| Formula | System | Method | Remark | Thermodynamic transition level ε(+3/+2) relative to the valence band maximum of amorphous HfO2 [eV] |
|---|---|---|---|---|
| N on O's site near the interface of amorphous HfO2 on amorphous SiO2 | 1.3 Å into the amorphous HfO2 from interface 1, at a site bonded to 3 Hf | HISS | one site in one model; a metastable level in HSE06; includes a wider rearrangement of the stack; an unsure charge correction; the same calculation in HSE06 missed its lab check | 1.75 |